HSE06 on r²SCAN geometries predicts that the recoil ejection of S from the surface of monoclinic HfO$_{2}$(-111) with oxygen replaced by sulfur at 0.8 per nm², starting from the clean surface (topmost S, bonded to 3 Hf atoms of the slab, initial velocity along the outward normal, 1.31 nm² supercell, T = 0 K) (remark: not checked against measurements) has a ΔE for removal of neutral S to infinity (all atoms frozen) of 7.71 eV.
DFT (r2SCAN) predicts that the recoil ejection of SiF3 from the surface of H-terminated Si(110) (one H per surface Si) after addition of 4.8 HF per nm² (SiF$_{3}$ recoiling as a unit along the outward normal, bound to the surface by 1 Si–Si bond, its Si initially 1.43 Å below the uppermost atom, 1.25 nm² supercell at 0 K) (remark: this method missed its lab check on differences between elements' cohesive energies) has an energy required to fully detach neutral SiF$_{3}$ without re-optimisation of either fragment of 3.16 eV.